{"formula": "*MoCl5 → *MoCl4 + *Cl on Mo(321) predosed with boron to 16.2 atoms nm⁻²", "case": "A = 1.11 nm²", "xc": "optB88-vdW//rev-vdW-DF2", "remark": "the same calculation in rev-vdW-DF2 missed its lab check on clean surfaces' barriers; it may split as it lands; the search may have missed a lower arrangement of the layer", "forward barrier Ea,fwd, referenced to the adsorbed reactant [eV]": 0.18}
{"formula": "O2* splitting into 2 O* on Ir(211) precovered with 1.6 MeCp per nm²", "case": "A = 1.82 nm²", "xc": "r2SCAN+rVV10//rev-vdW-DF2", "remark": "the same calculation in rev-vdW-DF2 missed its lab check on clean surfaces' barriers; no saddle was found on the path", "proposed-path peak energy vs. separately adsorbed products [eV]": 2.82}
{"formula": "hexagonal AlN", "sg": "P6_3mc, #186", "case": "P substituting for N at an a-type threading edge dislocation (TED), Burgers vector 1/3⟨11-20⟩, line along [0001], glide plane (1-100), core structure: 4 ring, one defect per 10.0 Å of line", "xc": "HSE06 on r2SCAN geometries", "remark": "the same calculation in r2SCAN missed its lab check in Si; the clean core has a lower form, which was corrected for; the core shifts or is rebuilt, so it depends on the defects' spacing", "binding energy to the dislocation (positive = attractive) at a Fermi level 0.5 eV above the VBM [eV]": 5.89, "binding energy to the dislocation (positive = attractive) at a Fermi level 3.72 eV above the VBM [eV]": 3.83}
{"formula": "Si in place of one N atom 2.1 Å below the TiN(100) surface", "xc": "BEEF-vdW on rescaled rev-vdW-DF2 geometries", "remark": "the same calculation in rev-vdW-DF2 missed its lab check on pure metals", "E_f(Si_N) with μ_Si from bulk Si and μ_N = E(NH3, g) − 3/2 E(H2) [eV]": 5.35}
{"formula": "hydroxylated α-cristobalite SiO2(101) (single silanols, 4.9 OH/nm²)", "case": "C atom (in C8H19MoN2S; bonded to 3 H and C; one of 6 alike) of the adsorbed product of the step O-Mo(NtBu)2(NMe2)* + H2S → O-Mo(NtBu)2(SH)* + HNMe2 (earlier: Mo(NtBu)2(NMe2)2 binds at O-H and loses NMe2 as HNMe2), adsorbed at an areal density of 0.61/nm²", "xc": "PBEsol ΔSCF on r2SCAN+rVV10 geometries", "remark": "not checked against measurements; the product may have lower forms", "core-level C 1s binding-energy shift (relative to C bonded to 3 H and C in gaseous Mo(NtBu)2(NMe2)2) [eV]": 0.13}
{"formula": "monolayer of MoS2, then modified (S replaced by F: 1.4 per nm²)", "case": "recoil ejection of F from the surface, kick along the outward normal to the F atom, which has 3 F-Mo bonds to the surface and lies 0.27 Å below the highest atom, 1.40 nm² cell at 0 K", "xc": "r2SCAN molecular dynamics", "remark": "not checked against measurements; the fragment may still share charge with the slab where its flight was stopped", "recoil energy threshold [eV]": 4.90, "ratio of threshold recoil energy to frozen-atom removal energy": 1.08}
{"formula": "H-saturated Si(100)-2×1 (two H per dimer, one on each Si)", "case": "reaction Si-H* + SiH2(NMe2)2 → Si-SiH2(NMe2)* + HNMe2 (ligand exchange on a hydrogen-ended surface), simulation cell of area 1.18 nm²", "xc": "r2SCAN+rVV10", "remark": "not checked against measurements; includes a rearrangement after desorption; the by-product is still bonded", "desorption energy E_des of the gaseous product [eV]": -0.15}
{"formula": "hexagonal ZnO (P63mc) with V substituting for 6.25% of the Zn atoms (2.6×10²¹ cm⁻³)", "case": "regularly spaced neutral dopants, constrained to the pristine r2SCAN cell, no SO coupling", "xc": "HSE06 on r2SCAN geometries", "remark": "not checked against measurements; the Fermi level is uncertain", "height of the Fermi level above the conduction band bottom [eV]": 1.740}
{"formula": "Si0.5Ge0.5(100)(2×1) surface with one chlorine atom bonded to each end of every dimer", "case": "C atom (in CH3In; bonded to 3 H and In) of reacted InMe3 (split into CH3ClIn (with Cl from the slab, on Si) and C2H6 (with no bond to the surface)), adsorbed at an areal density of 0.82/nm²", "xc": "HSE06 ΔSCF on r2SCAN+rVV10 geometries", "remark": "not checked against measurements; one random arrangement of the alloy; other products may be lower", "C 1s core-level shift relative to C bonded to 3 H and In in gas-phase InMe3 [eV]": -0.55}
{"formula": "the reactant complex of the gas-phase protolysis Si(OCH3)4 + HCOOH → Si(OCH3)3(OCHO) + CH3OH", "case": "singlet", "xc": "ωB97M-V//ωB97X-D3(BJ)", "remark": "not checked against measurements", "298 K enthalpy referenced to the isolated reactants [kJ mol⁻¹]": -35.8}
{"formula": "a-Ga-Zn-O (cation ratio Ga:Zn = 5:1)", "case": "O atom (bonded to 2 Ga and 1 Zn; 2.58 Å from the defect) at an O vacancy with one H 2.8 Å away (charge -1; as H on metal; the missing O was bonded to 3 Ga; the metals nearest to the vacant site are Ga at 1.5 Å, Ga at 1.6 Å, Ga at 2.3 Å, Ga at 2.9 Å and Ga at 3.1 Å)", "xc": "LAK on r2SCAN geometries", "remark": "such values missed their lab check; a learned potential made the glass; metals trap two of the electrons", "oxygen-17 quadrupolar coupling C_Q [MHz]": 4.69}
{"formula": "NHNH(ads) → 2 NH(ads) on Pt(111)", "xc": "RPBE//rev-vdW-DF2", "forward barrier Ea,fwd, referenced to the adsorbed reactant [eV]": 1.55, "apparent activation barrier, referenced to the gas-phase reactant [eV]": 0.92}